r2SCAN+rVV10 gives Mg2HgZn2Se5 (No. 119) a magnetic moment per atom of 0.00 Bohr magnetons per atom.
r²SCAN predicts that ZrNbSe2 (No. 187) has a G-modulus of 80 GPa and a Young's modulus of 202 GPa.
phonons alone in r2SCAN, at 300 K predicts that YNiAlSi (No. 63) (spin-orbit: if heavy) has an electron-phonon resistivity ρ_e-ph at T = 300 K of 18.83 uOhm cm and an electron λ_mfp (300 K, r2SCAN, any SOC correction applied) of 7.3 nm.
phonons at Γ and the response to a field (r2SCAN) predicts that AgZn2GaTe4 (No. 121) (temperature: 600, bands: hse06, carriers: holes, doping: 19) has an ε_s (AMSET input) of 11.3 and an effective phonon energy for polar optical scattering of 24 meV.